{"compound": "H-Ge(110) surface with each top Ge atom singly terminated", "system": "etch step (*Ge)(*GeH)2Ge• + NF3(g) → (*Ge)(*GeH)2GeF + NF2(g) (the dangling bond taking F from NF3), A_cell = 1.36 nm²", "method": "HSE06-D3(BJ)//r2SCAN+rVV10", "remark": "its k-points omit Γ, so the gap may be too wide", "lowest unoccupied orbital energy ε_LUMO of the slab relative to E_vac (post-step, any volatile product removed) [eV]": -2.89}
{"compound": "α-cristobalite SiO2(101) with 4.9 single silanols per nm²", "system": "reaction O-SiH2(NHtBu)* + iPrOH → O-SiH2(OiPr)* + tBuNH2 (co-reactant's ligand exchange; following O-H* + SiH2(NHtBu)2 → O-SiH2(NHtBu)* + tBuNH2; the grafted Si is bonded to one O of the surface), 1.63 nm² cell", "method": "HSE06-D3(BJ)//r2SCAN+rVV10", "lowest unoccupied orbital energy of the slab on the vacuum scale after the step, once any gaseous product has left [eV]": -0.84}